Calculated properties

- C1 Ta1 (space group Fm-3m), freestanding (111) thin film (t = 1.93 nm), thickness 15 atomic layers, two Ta-terminated surfaces, T = 300 K, I ∥ [1-21]: PBEsol on rescaled r2SCAN geometries (remark: not checked against measurements) ballistic conductance per width 13.9 G₀/nm, ballistic conductance per cross-sectional area 0.558 ×10¹⁵ S/m², ratio to the bulk's ballistic conductance per area 0.500, ratio to the bulk's conductivity (at the same constant relaxation time) 0.274
- TaN (space group Fm-3m), free-standing 1.32 nm thick (100) film, 6 atomic layers, 300 K, current along [001]: RPBE on rescaled r2SCAN geometries (remark: not checked against measurements) ballistic conductance per width (Fermi level shifted by -0.2 eV) 17.5 G₀/nm, ballistic conductance per width (Fermi level shifted by -0.1 eV) 16.7 G₀/nm, ballistic conductance per width (Fermi level shifted by +0.1 eV) 16.6 G₀/nm, ballistic conductance per width (Fermi level shifted by +0.2 eV) 16.6 G₀/nm
- Nb1 Si2 (space group P6222), freestanding (10-10) thin film (t = 1.2 nm), 17 atomic planes, both surfaces truncated at the Si plane 0.66 Å above the next Si plane, current in the [1-210] direction at 300 K: PBEsol on rescaled r2SCAN geometries (remark: not checked against measurements) ballistic conductance per width (Fermi level shifted by -0.2 eV) 3.38 G₀/nm, ballistic conductance per width (Fermi level shifted by -0.1 eV) 3.70 G₀/nm, ballistic conductance per width (Fermi level shifted by +0.1 eV) 4.07 G₀/nm, ballistic conductance per width (Fermi level shifted by +0.2 eV) 3.89 G₀/nm
- Re (space group P63/mmc), freestanding (0001) thin film (t = 0.45 nm), 2 atomic layers thick, [11-20] transport direction, T = 300 K: PBEsol on rescaled r2SCAN geometries (remark: not checked against measurements) ballistic conductance per width (Fermi level shifted by -0.2 eV) 7.44 G₀/nm, ballistic conductance per width (Fermi level shifted by -0.1 eV) 7.69 G₀/nm, ballistic conductance per width (Fermi level shifted by +0.1 eV) 9.09 G₀/nm, ballistic conductance per width (Fermi level shifted by +0.2 eV) 8.45 G₀/nm
- Mo2N (space group I41/amd), free-standing 0.85 nm thick (100) film, 4 atomic layers, 300 K, current along [010]: PBEsol + non-self-consistent spin-orbit coupling on rescaled r2SCAN geometries (remark: not checked against measurements) ballistic conductance per width 5.95 G₀/nm, ballistic conductance per cross-sectional area 0.546 ×10¹⁵ S/m², ratio to the bulk's ballistic conductance per area 0.580, ratio to the bulk's conductivity (at the same constant relaxation time) 0.529
- Ti (space group P63/mmc), freestanding (10-11) thin film (t = 1.78 nm), 16 atomic layers thick, both Ti surface layers 0.37 Å above the subsurface layer as cut, current in the [1-210] direction at 300 K: RPBE on rescaled r2SCAN geometries (remark: not checked against measurements; functionals differ widely on its moments) ballistic conductance per width 12.3 G₀/nm, ballistic conductance per cross-sectional area 0.530 ×10¹⁵ S/m², ratio to the bulk's ballistic conductance per area 0.855, ratio to the bulk's conductivity (at the same constant relaxation time) 0.711, share of the ballistic conductance in the majority spin channel 50 %
- ZrSi2 (space group Cmcm), free-standing 0.73 nm thick (001) film, 4 atomic layers, 300 K, current along [100]: PBEsol on rescaled r2SCAN geometries (remark: not checked against measurements) ballistic conductance per width 3.80 G₀/nm, ballistic conductance per cross-sectional area 0.405 ×10¹⁵ S/m², ratio to the bulk's ballistic conductance per area 1.19, ratio to the bulk's conductivity (at the same constant relaxation time) 0.879
- Os1 Si1 (space group Pm-3m), freestanding (111) thin film (t = 0.76 nm), thickness 9 atomic layers, two Si-terminated surfaces, T = 300 K, I ∥ [1-21]: r²SCAN (remark: not checked against measurements) ballistic conductance per width 6.12 G₀/nm, ballistic conductance per cross-sectional area 0.620 ×10¹⁵ S/m², ratio to the bulk's ballistic conductance per area 1.34, ratio to the bulk's conductivity (at the same constant relaxation time) 0.767